Calculated properties

wurtzite gallium(III) nitride [P63mc, hexagonal], at p = 2.5 GPa by PBE → lowest zone-centre optic mode frequency (negative when imaginary) 137.0 cm-1
WZ gallium(III) arsenide by PBEsol+D3 → lowest zone-centre optic mode frequency (negative when imaginary) 50.18 cm-1
Ge2SiN4 [Cc, monoclinic] by r2SCAN → lowest zone-centre optic mode frequency (negative when imaginary) 172.1 cm-1, ε∞ (isotropic average) 4.958, directionally averaged long-wavelength refractive index 2.227
CSnO4 [C2, monoclinic] by SevenNet-0 (machine-learned potential) → lowest zone-centre optic mode frequency (negative when imaginary) 55.75 cm-1
rhombohedral Bi2Se3 [R-3m] by MACE-MPA-0+D3(BJ) (machine-learned potential) → lowest zone-centre optic mode frequency (negative when imaginary) 42.53 cm-1
Ru4SbP [P4mm, tetragonal] by PET-OMat-S (machine-learned potential) → lowest zone-centre optic mode frequency (negative when imaginary) 91.56 cm-1
HfTi3VN5 [Cm] by MACE-MPA-0 (machine-learned potential) → lowest zone-centre optic mode frequency (negative when imaginary) 121.6 cm-1
RuWO5 [Pmma] by PET-OMat-S (machine-learned potential) → lowest zone-centre optic mode frequency (negative when imaginary) 89.80 cm-1
orthorhombic ZnSb [Pbca], +1% uniaxial strain along [100] by PBEsol → lowest zone-centre optic mode frequency (negative when imaginary) 33.43 cm-1
Cd6S5Se [Cm, monoclinic] by Stillinger-Weber (force field) → lowest zone-centre optic mode frequency (negative when imaginary) 82.45 cm-1
PbSiGe2 [P-4m2, tetragonal] by r2SCAN → lowest zone-centre optic mode frequency (negative when imaginary) 51.88 cm-1
InGa2SbAs2 [P3m1, trigonal] by LDA → lowest zone-centre optic mode frequency (negative when imaginary) 40.28 cm-1
ZrSiC2 [P3m1, trigonal] by PBEsol → lowest zone-centre optic mode frequency (negative when imaginary) 165.5 cm-1
Hf2Nb3N5 [R-3m] by PET-MAD-S 1.6 (machine-learned potential) → lowest zone-centre optic mode frequency (negative when imaginary) 78.35 cm-1
Pb3Ge5 [C222, orthorhombic] by SevenNet-l3i5 (machine-learned potential) → lowest zone-centre optic mode frequency (negative when imaginary) -26.11 cm-1
ceria (CeO2) [Fm-3m], +4.5% uniaxial strain along [111] by PBE → lowest zone-centre optic mode frequency (negative when imaginary) 232.4 cm-1, ε∞ (isotropic average) 7.918, directionally averaged long-wavelength refractive index 2.814; vs measured: unstrained CeO2 (fluorite, Fm-3m): electronic permittivity 5.31, refractive index 2.2 (infrared)